Simulation summary

La-doped tetragonal (P42/nmc) Hf0.5Zr0.5O2 with La on 6.25% of cation sites and compensating vacancies on 1.56% of O sites, epitaxially strained to the (111) plane of the polar phase at -2% biaxial strain, in its own lowest-energy orientation, single Hf15Zr15La2O63 SQS; r2SCAN+rVV10 (remark: the tetragonal cell is distorted, and is tetragonal only on average); average QTAIM atomic charge of La 2.15 e; average QTAIM atomic charge of Hf 2.72 e; average QTAIM atomic charge of Zr 2.68 e; average QTAIM atomic charge of O -1.36 e
Hf0.5Zr0.5O2 in the monoclinic P21/c phase with cation-site fractions of 6.25% La and 3.12% Si and a compensating O-site vacancy fraction of 1.56%, fully relaxed, single Zr15Hf14La2SiO63 SQS; r2SCAN+rVV10; average QTAIM atomic charge of La 2.15 e; average QTAIM atomic charge of Hf 2.72 e; average QTAIM atomic charge of Zr 2.68 e; average QTAIM atomic charge of Si 3.29 e; average QTAIM atomic charge of O -1.36 e
La-doped polar orthorhombic ZrO2 (Pca2₁) with La on 6.25% of cation sites and charge-compensating vacancies on 1.56% of O sites, (001) film, equibiaxial strain 0%, one SQS realization, cell contents Zr30La2O63; r2SCAN+rVV10; average QTAIM atomic charge of La 2.14 e; average QTAIM atomic charge of Zr 2.68 e; average QTAIM atomic charge of O -1.35 e
La-doped tetragonal (P42/nmc) Hf0.5Zr0.5O2 with La on 18.8% of cation sites and compensating vacancies on 4.69% of O sites, fully relaxed, single Hf13Zr13La6O61 SQS; r2SCAN+rVV10 (remark: the tetragonal cell is distorted, and is tetragonal only on average; nearer to cubic than to tetragonal); average QTAIM atomic charge of La 2.16 e; average QTAIM atomic charge of Hf 2.72 e; average QTAIM atomic charge of Zr 2.68 e; average QTAIM atomic charge of O -1.36 e
La-doped tetragonal (P42/nmc) Hf0.5Zr0.5O2 with La on 6.25% of cation sites and compensating vacancies on 1.56% of O sites, fully relaxed, single Hf15Zr15La2O63 SQS; r2SCAN+rVV10 (remark: the tetragonal cell is distorted, and is tetragonal only on average); average QTAIM atomic charge of La 2.15 e; average QTAIM atomic charge of Hf 2.73 e; average QTAIM atomic charge of Zr 2.69 e; average QTAIM atomic charge of O -1.36 e
polar orthorhombic (space group No. 29) ZrO2 co-substituted with La (6.25% of cation sites) and Ga (6.25% of cation sites) plus compensating O-site vacancies (3.12% of O sites), fully relaxed, single Zr28La2Ga2O62 SQS; r2SCAN+rVV10 (remark: the polar phase is strongly distorted); average QTAIM atomic charge of La 2.15 e; average QTAIM atomic charge of Zr 2.68 e; average QTAIM atomic charge of Ga 2.00 e; average QTAIM atomic charge of O -1.34 e